Crystal	Symmetry	Case	Functional	Conduction band minimum below the vacuum level [eV]
lead cadmium telluride (Pb2CdTe3)	Immm, #71	(001) slab, film 19.9 angstroms in thickness	r2SCAN	4.18